r2SCAN + defect scattering theory gives the O_i–V_Al complex in Al3Ni intermetallic in Pnma, no. 62 (aluminum vacancy on the 4c site) (remark: not checked against measurements) a direction-averaged residual resistivity per atomic percent in the dilute limit of 46.8 μΩ cm per at.%, a Δρ0,a/c in the dilute limit of 50.8 μΩ cm per at.%, a Δρ0,b/c in the dilute limit of 35.9 μΩ cm per at.% and a dilute-limit defect resistivity per at.% for current along c of 53.7 μΩ cm per at.%.
PBEsol + defect scattering theory predicts that C on Si's site near Si on Ti's site in titanium silicide (Ti5Si3) in P63/mcm, no. 193 (substituting one 4d Ti atom) (remark: not checked against measurements; only the initial slope, as a whole at.% may add far less; probably only metastable against splitting into two defects) has a direction-averaged residual resistivity per atomic percent in the dilute limit of 107 μΩ cm per at.%.